DFT results

tetragonal Al$_{5}$BiP$_{4}$ (space group I$\bar{4}$, No. 82); PET-OMat-S (machine-learned potential); shear modulus (Hill average) 42.13 GPa; Young's modulus (Hill average) 105.4 GPa; elastic constant C11 118.4 GPa; elastic constant C12 41.01 GPa; elastic constant C13 51.27 GPa; elastic constant C33 110.6 GPa
hexagonal indium monotelluride (space group P6$_{3}$/mmc, No. 194), +0.75% uniaxial strain parallel to [11$\bar{2}$0]; PBE+D3(BJ); lattice constant a 4.316 Å; lattice constant c 17.55 Å; density 5.660 g/cm³; mean distance to the nearest neighbour 2.825 Å; shortest distance from Te to its first shell of neighbours 2.860 Å; longest distance from Te to its first shell of neighbours 2.863 Å [experiment: unstrained InTe (I4/mcm): density = 6.29 g/cm³ (298 K)]
orthorhombic GeO$_{8}$SiZr$_{2}$ (space group Cmm2, No. 35), at the lattice parameters of Zr$_{2}$TiSiO$_{8}$; DFT-PBE (remark: without LO-TO splitting); highest zone-center phonon 778 cm-1
PtSSe, nanosheet; DFT-PBEsol (remark: doubtful); electron affinity 4.85 eV
monoclinic Ga$_{4}$O$_{8}$Sn (space group C2/m, No. 12), under biaxial strain of +4.5% in the (100) plane; GFN1-xTB (tight binding); volume 12.1 Å³/atom
trigonal AlInN$_{2}$ (space group P3m1, No. 156), +3% uniaxial strain parallel to [0001]; revPBE; theoretical band gap 0.61 eV [experiment: Al0.5In0.5N (alloy, wurtzite, P63mc): optical gap = 2.56 eV (film, sputtered on sapphire, degenerate n-type 10^20-10^21 cm-3, Burstein-Moss shifted)]
Li3Ni4NbO8 (space group C2/m); PBE+U; volume 9.5 Å³/atom
tetragonal O$_{6}$PbSr$_{2}$Ti (space group P4/mmm, No. 123); DFT (LDA) (remark: doubtful); hole mass (harmonic mean over directions) 0.531 m_e
rhombohedral AlAs$_{7}$Ga$_{3}$In$_{3}$ (space group R3m, No. 160); PET-MAD-S 1.6+D3(BJ) (machine-learned potential); formation energy -0.40 eV/atom
GeSb2Se2Te2, sheet; HSE06@PBE (remark: doubtful: the step to a band edge, which was taken from another method's bands, may not hold here); theoretical smallest direct gap 1.079 eV
tetragonal Co$_{2}$GdSi$_{2}$ (space group I4/mmm, No. 139), -2.4% uniaxial strain parallel to [001]; MACE-MPA-0 (machine-learned potential); energy relative to the unstrained cell 3.652 meV/atom; uniaxial stress, positive in tension -3.279 GPa
B2 IrAl (space group Pm-3m); DFT-PBEsol; mean Fermi velocity 3.988 10⁵ m/s; Drude plasma energy (mean over directions) 4.399 eV; resistivity times mean free path, ρλ (mean over directions) 22.82 10⁻¹⁶ Ω m²